DFT results

formula, symmetry, case, method, theoretical band gap Eg [eV], experiment
MoReS4, P-6m2, on the lattice of MoReSe4, DFT (LDA), 0.0, -
Zr₃Ti₂VPd₂, C2, -, DFT-PBEsol, 0.0, -
ScGaN₂, P3̄m1, at the lattice parameters of InGaN₂, DFT-r2SCAN, 0.9, -
Pd₃Cu₂In₂, R3̄m, "(0001) plane strained biaxially by +1%, remaining dimensions unchanged", DFT-HSE06, 0.0, -
W₃TiS₆Te₂, Imm2, -, HSE06+D3(BJ), 0.0, -
Pb4S3Te, Cmmm, -, SCAN, 0.4, -
In₃AlGaP₂As₃, Pm, -0.8% [001] uniaxial strain, Hartree-Fock, 6.7, -
Ge₃Pb₄C₃, R3m, -, DFT-r2SCAN, 0.0, -
ScMnPd₂, P4/mmm, -, DFT (LDA), 0.0, -
α2-Ti₃Al, -, biaxially strained by -2.4% in the (101̄0) plane, DFT (LDA), 0.0, "unstrained Ti3Al (P63/mmc): band gap 0 eV (metallic, no gap)"
GaAlNAs, Pmm2, -, DFT-r2SCAN, 0.0, -
H3Te2, P1, -, DFT (LDA), 1.5, -